Computed values

The Cl_Mo–S_Mo defect pair in cubic molybdenum (Mo) (space group Im-3m) (108-site supercell, 2.84 Å apart, on lattice sites 2.73 Å apart, sharing no host neighbours) was studied in RPBE on rescaled r2SCAN geometries (remark: the same calculation in r2SCAN missed its lab check on indium's pairs in Cu and Ag), where its binding energy E<sub>b</sub> (positive values indicate an attractive interaction) equals 0.782 eV.
single Zr atom on freestanding 1T-PtSe<sub>2</sub> monolayer with two Se vacancies at nearest sites on opposite faces was studied in HSE06+rVV10 on r2SCAN+rVV10 geometries (remark: the same calculation in r2SCAN+rVV10 missed its lab check; at its deepest site the atom has taken the place of one Pt, which it pushed off; a lower state that displaces an atom of the sheet isn't counted), where its binding energy at the most stable site, relative to the free atom (positive = bound) equals 8.24 eV and its energy of the lowest-energy site referenced to the adatom on the pristine sheet equals -4.65 eV.
The complex of substitutional Pt_Ni with off-centre C_Ni in orthorhombic nickel monosilicide (NiSi) (space group Pnma) (MnP type structure, 96-site supercell) was studied in r2SCAN meta-GGA (remark: not checked against measurements; may include binding to the vacancy beside C; the interaction reaches far, so further shells and periodic images may matter), where its E<sub>b</sub> of the most stable configuration found (E<sub>b</sub> > 0 for attraction) equals 0.303 eV.
Within rev-vdW-DF2 on r2SCAN+rVV10 geometries, one S atom on free-standing graphene with a single C vacancy whose 3 rim atoms are replaced by N (remark: barely checked against measurements) is found to have a binding energy at the most stable site (relative to the free atom, positive if bound) of 2.44 eV and an energy of the deepest site relative to adsorption on the pristine sheet of -1.60 eV.
lone yttrium adatom on suspended monolayer 1H-MoSe<sub>2</sub> with one Mo vacancy and its entire first Se coordination shell of six atoms also vacant was studied in RPBE on r2SCAN+rVV10 geometries (remark: the same calculation in r2SCAN+rVV10 missed its lab check; the empty opening is metastable), where its binding energy at the most stable site, relative to the free atom (positive = bound) equals 7.30 eV, its E<sub>TS</sub> − E<sub>free</sub> atom for penetration through the sheet equals -6.95 eV, its energy of the lowest-energy site referenced to the adatom on the pristine sheet equals -5.90 eV and its E<sub>TS</sub> for penetration vs. adatom on the pristine sheet equals -5.56 eV.
The Zn_Cu–Cl_Cu defect pair in cubic copper (Cu) (space group Fm-3m) (108-site supercell, 3.60 Å apart, on lattice sites 3.57 Å apart, sharing 4 host neighbours) was studied in RPBE on rescaled r2SCAN geometries (remark: the same calculation in r2SCAN missed its lab check on indium's pairs in Cu and Ag), where its binding energy E<sub>b</sub> (positive values indicate an attractive interaction) equals 0.016 eV.
Within r2SCAN+rVV10, isolated Ca atom on defective free-standing ML 1T-HfSe<sub>2</sub> (one V_Se, upper Se sublayer) (remark: this method missed its lab check; a site away from the opening is lower) is found to have a binding energy at the most stable site, relative to the free atom (positive = bound) of 3.26 eV, a formation energy at the most stable site, referenced to bulk Ca of -1.03 eV and an energy of the lowest-energy site referenced to the adatom on the pristine sheet of 0.20 eV.
Within PBEsol on rescaled r2SCAN geometries, the Cl-O pair (Cl off-centre on a vacant Ir site and O off-centre on a vacant Ir site) in Ir (space group Fm-3m) (108-site supercell, 4.36 Å apart, on lattice sites 4.72 Å apart, sharing no host neighbours, Cl beside 3 Ir, O beside 3 Ir) (remark: the same calculation in r2SCAN missed its lab check on indium's pairs in Cu and Ag; may include binding to the vacancies beside the guests; the interaction reaches far, so further shells and periodic images may matter) is found to have a binding energy E<sub>b</sub> (positive values indicate an attractive interaction) of 0.119 eV.
The C-F pair (interstitial C and F off-centre on a vacant Rh site) in Rh (space group Fm-3m) (108-site supercell) was studied in r2SCAN meta-GGA (remark: not checked against measurements; may include binding to the vacancy beside F), where its E<sub>b</sub> of the most stable configuration found (E<sub>b</sub> > 0 for attraction) equals 0.438 eV.
Interstitial H paired with Si substituting for Ru in hexagonal ruthenium (Ru) (space group P6<sub>3</sub>/mmc) (96-site supercell, 3.55 Å apart, sharing 2 host neighbours, H beside 6 Ru) was studied in r2SCAN meta-GGA (remark: not checked against measurements), where its binding energy E<sub>b</sub> (positive values indicate an attractive interaction) equals 0.014 eV.
Within HSE06+rVV10 on r2SCAN+rVV10 geometries, single Cd atom on freestanding 1T-SnS<sub>2</sub> monolayer with two S vacancies at nearest sites on opposite faces (remark: the same calculation in r2SCAN+rVV10 missed its lab check) is found to have a binding energy at the most stable site, relative to the free atom (positive = bound) of 0.73 eV, an E<sub>TS</sub> − E<sub>free</sub> atom for penetration through the sheet of -0.12 eV, an energy of the lowest-energy site referenced to the adatom on the pristine sheet of -0.48 eV and an E<sub>TS</sub> for penetration vs. adatom on the pristine sheet of 0.13 eV.
The C-N pair (interstitial C and interstitial N) in Co (space group Fm-3m) (108-site supercell, 2.65 Å apart, sharing 2 host neighbours, C beside 6 Co, N beside 6 Co) was studied in RPBE on rescaled r2SCAN geometries (remark: not checked against measurements), where its binding energy E<sub>b</sub> (positive values indicate an attractive interaction) equals -0.128 eV.
one Nb atom on substrate-free monolayer 1H-WSe<sub>2</sub> with a W-centred vacancy including three of its first-shell Se atoms (cut from the top face) was studied in HSE06+rVV10 on r2SCAN+rVV10 geometries (remark: the same calculation in r2SCAN+rVV10 missed its lab check), where its binding energy at the most stable site, relative to the free atom (positive = bound) equals 8.42 eV and its energy of the lowest-energy site referenced to the adatom on the pristine sheet equals -6.66 eV.
Within r2SCAN+rVV10, one Si atom on freestanding graphene with a single-ring hole passivated by 6 F atoms, one on each rim atom (remark: barely checked against measurements; a lower state that displaces an atom of the sheet isn't counted) is found to have a binding energy at the most stable site (relative to the free atom, positive if bound) of 1.41 eV and an energy of the deepest site relative to adsorption on the pristine sheet of -0.84 eV.
Within r2SCAN meta-GGA, the Cl-O complex (off-center substitutional Cl at the Al site, interstitial O) in copper dialuminide (CuAl$_2$) (space group I4/mcm, No. 140) (θ phase, 96-site supercell, Cl–O distance 4.26 Å, no common host neighbours, Cl coordinated by 3 Al and O by 4 Al) (remark: not checked against measurements; the lone Cl has another site of nearly the same energy; may include binding to the vacancy beside Cl) is found to have a binding energy E<sub>b</sub> (positive values indicate an attractive interaction) of 0.189 eV.
Within r2SCAN meta-GGA, the complex of substitutional Cu_Ni with off-centre O_Ni in cubic nickel monoaluminide (NiAl) (space group Pm-3m) (CsCl type structure, 108-site supercell, 3.30 Å apart, on lattice sites 4.05 Å apart, sharing 2 host neighbours, O beside 4 Al and 1 Ni) (remark: not checked against measurements; may include binding to the vacancy beside O) is found to have a binding energy E<sub>b</sub> (positive values indicate an attractive interaction) of -0.030 eV.